Simulation summary

| compound | functional | remark | log10 of the forward rate constant in s⁻¹ at 200 °C, per site at unit coverages | log10 of the forward rate constant in s⁻¹ at 300 °C, per site at unit coverages | log10 of the forward rate constant in s⁻¹ at 400 °C, per site at unit coverages |
|---|---|---|---|---|---|
| surface reaction SiH4* + F* → SiH3* + HF* on the Si-terminated (111) surface of C54 TiSi2 | harmonic transition-state theory on optB88-vdW//rev-vdW-DF2 | the same calculation in rev-vdW-DF2 missed its lab check on barriers; a pose with a barely broken bond is lower; the barrier may be far too high, as the path may not begin at the reactant's lowest pose | -5.1 | -2.5 | -0.6 |